First-principles data

At the PBE level, WSiC2 [P63mc, No. 186] (-1% (0001) biaxial strain) shows a DOS within ~0.2 eV of E_F of 0.387 states/eV per atom, a strain-induced change in total energy of 3.729 meV per atom and a mean in-plane stress (negative in compression) of -5.091 GPa.
According to PBEsol, a nanosheet of KGaSSe has a DOS within ~0.2 eV of E_F of 1.214 states/eV per atom.
At the LDA level, Fe2CoPt [P2/m] shows a DOS within ~0.2 eV of E_F of 1.123 states/eV per atom, an average band velocity magnitude at E_F of 2.558 10⁵ m/s, a degree of spin polarisation around E_F of -58.43 % and a maximum local spin moment of 2.683 Bohr magnetons.
According to PBEsol, YbMn2Sb2 [P-3m1, No. 164] (-2% (0001) biaxial strain) (remark: doubtful) has a DOS within ~0.2 eV of E_F of 0.377 states/eV per atom.
According to r2SCAN, La3Ag [P63/mmc, No. 194] has a DOS within ~0.2 eV of E_F of 1.091 states/eV per atom.
At the PBEsol level, Sn3SiGe2 [Imm2, No. 44] (+1% (001) biaxial strain) (remark: doubtful) shows a DOS within ~0.2 eV of E_F of 0.094 states/eV per atom.
According to PBE, NiAgCu2In2 [P-6m2] has a DOS within ~0.2 eV of E_F of 0.327 states/eV per atom.
At the PBEsol level, Lu2AgTl [Fm-3m, No. 225] (P = 1.5 GPa) shows a DOS within ~0.2 eV of E_F of 0.687 states/eV per atom and an average band velocity magnitude at E_F of 3.027 10⁵ m/s.
At the PBEsol level, MgMo4Al [C2/m, No. 12] (+2.4% biaxial (001) strain at constant perpendicular cell length) shows a DOS within ~0.2 eV of E_F of 0.747 states/eV per atom, a strain-induced change in total energy of 18.90 meV per atom and a mean in-plane stress (negative in compression) of 7.917 GPa.
At the PBE level, cubic Laves phase Au2Na (ε_[110] = +1.5%, uniaxial) shows a DOS within ~0.2 eV of E_F of 0.246 states/eV per atom, a strain-induced change in total energy of 1.093 meV per atom and a uniaxial stress (tension positive) of 1.169 GPa.
According to r2SCAN, LiZnH2 [P4/mmm, No. 123] has a DOS within ~0.2 eV of E_F of 0.148 states/eV per atom.
At the PBEsol level, breithauptite (NiSb) [P63/mmc] (-2% biaxial strain in the (0001) plane) shows a DOS within ~0.2 eV of E_F of 0.442 states/eV per atom, an average band velocity magnitude at E_F of 6.696 10⁵ m/s, a strain-induced change in total energy of 9.234 meV per atom and a mean in-plane stress (negative in compression) of -4.712 GPa.
At the PBE level, RuIr [P-6m2, No. 187] (-0.5% (10-10) biaxial strain) shows a DOS within ~0.2 eV of E_F of 0.908 states/eV per atom, an average band velocity magnitude at E_F of 5.405 10⁵ m/s, a strain-induced change in total energy of 1.611 meV per atom and a mean in-plane stress (negative in compression) of -3.586 GPa.
According to LDA, TaWRh6 [P4/mmm] has a DOS within ~0.2 eV of E_F of 0.604 states/eV per atom.
At the PBEsol level, MgInP2C2 [Pmm2, No. 25] (remark: doubtful) shows a DOS within ~0.2 eV of E_F of 0.288 states/eV per atom.
At the PBEsol level, AgInSe2 [R3m] shows a DOS within ~0.2 eV of E_F of 0.177 states/eV per atom and a relative energy vs. the I-42d polymorph of 65.47 meV per atom.
According to r2SCAN, CoNi3Si4 [R3, No. 146] (+1% (0001) biaxial strain) has a DOS within ~0.2 eV of E_F of 0.264 states/eV per atom.
According to PBEsol, InGa2AlSe6 [R3] (-2% uniaxial strain along [0001]) (remark: doubtful: the k-mesh, or the interpolation on it, may be too coarse) has a DOS within ~0.2 eV of E_F of 0.012 states/eV per atom.
According to PBE, Sn2GeSi [P3m1, No. 156] has a DOS within ~0.2 eV of E_F of 0.129 states/eV per atom.
At the PBEsol level, ZrTe2 [P-3m1, No. 164] (at the lattice parameters of RhTe2) shows a DOS within ~0.2 eV of E_F of 0.426 states/eV per atom and an average band velocity magnitude at E_F of 4.665 10⁵ m/s.
According to r2SCAN, Ru2Rh [Cmcm, No. 63] (ε_[100] = -0.8%, uniaxial) has a DOS within ~0.2 eV of E_F of 0.844 states/eV per atom, a strain-induced change in total energy of 1.382 meV per atom and a uniaxial stress (tension positive) of -3.920 GPa.
According to PBE, Ag2CuSb [Pmm2, No. 25] has a DOS within ~0.2 eV of E_F of 0.266 states/eV per atom.
At the PBE+D3(BJ) level, Cu2ZnSnO4 [P4mm, No. 99] (P = 3 GPa) shows a DOS within ~0.2 eV of E_F of 0.304 states/eV per atom.
At the PBE level, TaCo2Cu [P3m1, No. 156] shows a DOS within ~0.2 eV of E_F of 0.969 states/eV per atom, an average band velocity magnitude at E_F of 2.810 10⁵ m/s, a degree of spin polarisation around E_F of -47.01 % and a maximum local spin moment of 1.702 Bohr magnetons.
According to optB88-vdW, IrCuAl6 [P-6m2, No. 187] (P = 6 GPa) has a DOS within ~0.2 eV of E_F of 0.315 states/eV per atom.
At the PBEsol level, In2AuGaP4 [Pmm2, No. 25] (+2.4% (100) biaxial strain) shows a DOS within ~0.2 eV of E_F of 0.391 states/eV per atom, a strain-induced change in total energy of 10.82 meV per atom and a mean in-plane stress (negative in compression) of 3.059 GPa.
According to WC, a nanosheet of Re2SSe3 has a DOS within ~0.2 eV of E_F of 0.247 states/eV per atom.
According to PBE+D4, GaAl [R-3m, No. 166] has a DOS within ~0.2 eV of E_F of 0.398 states/eV per atom and an average band velocity magnitude at E_F of 14.27 10⁵ m/s.
According to LDA, LiZnAuSn [F-43m, No. 216] (P = 4.5 GPa) has a DOS within ~0.2 eV of E_F of 0.206 states/eV per atom and an average band velocity magnitude at E_F of 11.06 10⁵ m/s.
According to LDA, CrWB2 [Amm2, No. 38] has a DOS within ~0.2 eV of E_F of 0.564 states/eV per atom and an average band velocity magnitude at E_F of 4.212 10⁵ m/s.
According to PBE+D3(BJ), Mg [Im-3m] has a DOS within ~0.2 eV of E_F of 0.372 states/eV per atom, an elastic stiffness coefficient c11 of 29.05 GPa, an elastic stiffness coefficient c12 of 39.85 GPa and an elastic stiffness coefficient c44 of 29.84 GPa.
At the LDA level, PtNiSi2 [Pmc21, No. 26] (ε_[010] = +3.6%, uniaxial) shows a DOS within ~0.2 eV of E_F of 0.297 states/eV per atom.